Simulation summary

Calculations on the gas-phase EI fragmentation pathway BH₂F + e⁻ → BHF + H⁺ + 2e⁻ with r2SCAN-D4//ωB97X-D3(BJ) (remark: not checked against measurements) yield a thermochemical threshold energy at 0 K of 17.84 eV.
With CCSD(T)//ωB97X-D3(BJ), we obtain for electron-impact ion-pair formation from gas-phase AlCl(OH)₂ yielding AlCl(OH)⁺ and OH⁻ (remark: not checked against measurements) a thermochemical threshold energy at 0 K of 11.29 eV.
With ωB97M-V//ωB97X-D3(BJ), we obtain for the gas-phase dissociative ionization e⁻ + triaz → CH3CHNNNCH(CH3)2⁺ + CH3 + 2 e⁻ (parent molecule: the neutral radical of the 1,3-diisopropyltriazenido ligand) (remark: not checked against measurements) a thermochemical threshold energy at 0 K of 9.23 eV.
With r2SCAN-D4//ωB97X-D3(BJ), we obtain for the gas-phase dissociative electron attachment e⁻ + AlMe2(NMe3) → AlMe2⁻ + NMe3 (remark: not checked against measurements) a thermochemical threshold energy at 0 K of 0.31 eV.
With B2GP-PLYP-D3(BJ)//ωB97X-D3(BJ), we obtain for the gas-phase ion-pair formation e⁻ + GeCpMe3 → GeCpMe2⁺ + CH3⁻ + e⁻ (remark: not checked against measurements) a thermochemical threshold energy at 0 K of 9.10 eV.
With PBE0-D3(BJ)//ωB97X-D3(BJ), we obtain for the gas-phase ion-pair formation e⁻ + InBr3(thf) → InBr3⁻ + THF⁺ + e⁻ (thf: tetrahydrofuran) (remark: not checked against measurements) a thermochemical threshold energy at 0 K of 7.64 eV.
With CCSD(T)//ωB97X-D3(BJ), we obtain for the gas-phase ion-pair formation e⁻ + CuCl(NCMe) → CuCl⁻ + MeCN⁺ + e⁻ (NCMe: acetonitrile) (remark: not checked against measurements) a thermochemical threshold energy at 0 K of 12.74 eV.
Calculations on the gas-phase ion-pair formation e⁻ + W(NtBu)(NMe2) → W(NtBu)⁺ + NMe2⁻ + e⁻ with PBE0-D3(BJ)//ωB97X-D3(BJ) (remark: not checked against measurements; a ground state's spin is unsure) yield a thermochemical threshold energy at 0 K of 9.52 eV.
With PBE0-D3(BJ)//ωB97X-D3(BJ), we obtain for the gas-phase dissociative ionization e⁻ + In(OEt)3 → In(OEt)2 + OEt⁺ (rearranged) + 2 e⁻ (remark: not checked against measurements) a thermochemical threshold energy at 0 K of 9.08 eV.
Calculations on dissociative electron attachment to gas-phase Co(NH₂) giving NH₂⁻ and Co with B2GP-PLYP-D3(BJ)//ωB97X-D3(BJ) (remark: not checked against measurements) yield a thermochemical threshold energy at 0 K of 1.66 eV.
Calculations on NCCC⁺ formation from gas-phase HC₃N (e⁻ + HC₃N → NCCC⁺ + H + 2e⁻) (parent molecule: cyanoacetylene) with B2GP-PLYP-D3(BJ)//ωB97X-D3(BJ) (remark: this method's mean absolute error is over its lab check's limit; spin-contaminated) yield a thermochemical threshold energy at 0 K of 17.62 eV.
Calculations on the gas-phase dissociative electron attachment e⁻ + TaCl3(NEtMe) → TaCl2(NEtMe)⁻ + Cl with r2SCAN-D4//ωB97X-D3(BJ) (remark: not checked against measurements; a ground state's spin is unsure) yield a thermochemical threshold energy at 0 K of 4.00 eV.